Calculated properties

- W5Ge3 (P63/mcm): DFT (PBE) DOS near EF (about ±0.4 eV) 0.718 states/eV per atom
- Ta₅VC₆ (P3̄m1, trigonal), ε_[112̄0] = -1.5%, uniaxial: vdW-DF-cx DOS near EF (about ±0.4 eV) 0.359 states/eV per atom
- ZrTi₃Ge₄Si₄ (C2, monoclinic), ε_[001] = -1%, uniaxial: r2SCAN meta-GGA DOS near EF (about ±0.4 eV) 0.333 states/eV per atom, energy relative to the unstrained structure 1.552 meV per atom, uniaxial stress (tension positive) -3.146 GPa
- Nb₃TaO₈ (C222, orthorhombic), under biaxial strain of +2% in the (100) plane: revPBE (remark: doubtful) DOS near EF (about ±0.4 eV) 0.230 states/eV per atom
- BaH₂Cu₃V₂O₁₀ (C2/m, monoclinic), under biaxial strain of +1% in the (010) plane: DFT (PBEsol) DOS near EF (about ±0.4 eV) 0.400 states/eV per atom, energy relative to the unstrained structure 1.028 meV per atom, avg. in-plane stress (+ = tension) 1.507 GPa
- AgSe (Fm3̄m, cubic): DFT (PBEsol) DOS near EF (about ±0.4 eV) 0.474 states/eV per atom
- HfTi₃Si₄ (Pmmn, orthorhombic): DFT-LDA DOS near EF (about ±0.4 eV) 0.580 states/eV per atom
- Sn₂GePb₅ (P3m1, trigonal): r2SCAN meta-GGA DOS near EF (about ±0.4 eV) 0.241 states/eV per atom
- AgCu₂Al (P3m1, trigonal): DFT (PBEsol) (remark: doubtful) DOS near EF (about ±0.4 eV) 0.255 states/eV per atom
- Al₅BN₃Sb₃ (Cm, monoclinic), at p = 3 GPa: r2SCAN meta-GGA DOS near EF (about ±0.4 eV) 0.188 states/eV per atom
- CaAgO₂ (Cmme, orthorhombic): DFT (PBEsol) DOS near EF (about ±0.4 eV) 0.212 states/eV per atom
- Zr₆TiN₇ (R3̄m, rhombohedral), under biaxial strain of +1% in the (0001) plane: r2SCAN meta-GGA DOS near EF (about ±0.4 eV) 0.329 states/eV per atom
- Au₄Ag₅Sn₃ (P3m1, trigonal), under biaxial strain of -2.4% in the (0001) plane: DFT (PBEsol) DOS near EF (about ±0.4 eV) 0.238 states/eV per atom, avg. in-plane stress (+ = tension) -4.167 GPa
- Cu₅In (Pmm2, orthorhombic): DFT-LDA DOS near EF (about ±0.4 eV) 0.285 states/eV per atom
- Hf₃WO₈ (P4̄m2, tetragonal): DFT (PBEsol) DOS near EF (about ±0.4 eV) 0.313 states/eV per atom
- MnFeNi₂ (Pmm2, orthorhombic), ε_[100] = -3.6%, uniaxial: DFT (PBEsol) (remark: doubtful) DOS near EF (about ±0.4 eV) 1.197 states/eV per atom, spin polarisation near the Fermi level 2.31 %, largest on-site spin moment 2.337 μ_B, energy relative to the unstrained structure 12.85 meV per atom, uniaxial stress (tension positive) -12.87 GPa
- TiSn3S4Se4 (C2/m), -1.2% uniaxial strain along [001]: WC DOS near EF (about ±0.4 eV) 0.284 states/eV per atom
- VTi₃Si₈ (Pmm2, orthorhombic): DFT-LDA DOS near EF (about ±0.4 eV) 0.383 states/eV per atom
- Sr₂MoO₄ (I4/mmm, tetragonal), constrained to the Sr₂MnO₄ lattice: r2SCAN meta-GGA DOS near EF (about ±0.4 eV) 0.277 states/eV per atom
- AlB5P6 (Amm2): DFT-LDA DOS near EF (about ±0.4 eV) 0.064 states/eV per atom
- Nb₃WNi₄Si₄ (Pm, monoclinic), under biaxial strain of -1.6% in the (001) plane: DFT-LDA DOS near EF (about ±0.4 eV) 0.572 states/eV per atom, energy relative to the unstrained structure 8.393 meV per atom, avg. in-plane stress (+ = tension) -6.653 GPa
- TiTaAl₂ (C2/m, monoclinic), ε_[010] = +1.5%, uniaxial: DFT-LDA DOS near EF (about ±0.4 eV) 0.620 states/eV per atom
- TaWN₂ (P6̄, hexagonal): optB88-vdW DOS near EF (about ±0.4 eV) 0.470 states/eV per atom
- ReMoO6 (P21/m), +4.5% shear strain between [001] and [010]: DFT (PBE) DOS near EF (about ±0.4 eV) 0.177 states/eV per atom, energy relative to the unstrained structure 16.16 meV per atom, shear stress σs 8.244 GPa
- ZrTaNbN3 (C2/c): r2SCAN meta-GGA DOS near EF (about ±0.4 eV) 0.326 states/eV per atom
- MnFePtNi₉ (Amm2, orthorhombic): DFT (PBE) DOS near EF (about ±0.4 eV) 1.139 states/eV per atom, spin polarisation near the Fermi level -36.50 %, largest on-site spin moment 3.253 μ_B
- ZrNb₅CN₅ (P3m1, trigonal), under uniaxial strain of +3% in the [112̄0] direction, other dimensions fixed: r2SCAN meta-GGA DOS near EF (about ±0.4 eV) 0.269 states/eV per atom, energy relative to the unstrained structure 15.66 meV per atom, uniaxial stress (tension positive) 15.50 GPa
- W₃ReS₅Se₃ (P3m1, trigonal): GFN1-xTB (tight binding) (remark: doubtful: it relaxed to a cell whose proportions differ from the given one's by over 8%) DOS near EF (about ±0.4 eV) 0.288 states/eV per atom
- CaZrIr6Si4 (P6/mmm): DFT (PBE) DOS near EF (about ±0.4 eV) 0.355 states/eV per atom
- WTa₃O₈ (Pmmm, orthorhombic), ε_[100] = -0.8%, uniaxial: LAK DOS near EF (about ±0.4 eV) 0.374 states/eV per atom
- TiNbAlC (P3̄m1, trigonal): r2SCAN meta-GGA DOS near EF (about ±0.4 eV) 0.339 states/eV per atom
- WSe₃ (tungsten triselenide) (P6/mmm, hexagonal): r2SCAN meta-GGA DOS near EF (about ±0.4 eV) 0.652 states/eV per atom